Computed values

LaRhIn2 (Cmcm), (010) surface by RPBE -> adsorption energy of S by RPBE -2.15 eV
keithconnite (Pd20Te7) by RPBE (remark: −0.44 eV on another face) -> adsorption energy of S by RPBE -1.077 eV
(10-10) Sc2Ni12P7 surface (P-6, #174), slab: large by RPBE -> adsorption energy of S by RPBE -1.80 eV
(0001) Ti2SiN surface (P63/mmc, #194), slab: large by RPBE -> adsorption energy of S by RPBE -3.40 eV
Ni3Si4 (C2/m, #12) by RPBE (remark: −0.65 eV and −1.18 eV on other faces) -> adsorption energy of S by RPBE -0.84 eV
(01-12) Pd3Se2 surface (R32, #155), slab: large by RPBE -> adsorption energy of S by RPBE 0.14 eV
Pd13Se2 (P-1), (010) surface, slab: large by RPBE -> adsorption energy of S by RPBE -1.50 eV
(0001) NbAl2 surface (P63/mmc, #194), slab: large by RPBE -> adsorption energy of S by RPBE -2.44 eV
(10-10) Zr3Co8In surface (P3m1, #156), slab: large by RPBE -> adsorption energy of S by RPBE -3.17 eV
(0001) diyttrium carbide electride surface by RPBE -> adsorption energy of S by RPBE -3.37 eV
(100) Mg2CoIr5B2 surface (P4/mbm, #127) by RPBE -> adsorption energy of S by RPBE -2.38 eV
Pd5Se2 (C2/c, #15) by RPBE (remark: −0.27 eV on another face) -> adsorption energy of S by RPBE -0.51 eV
Ta2Mn3Ir (R-3m), (01-15) surface, slab: large by RPBE -> adsorption energy of S by RPBE -2.65 eV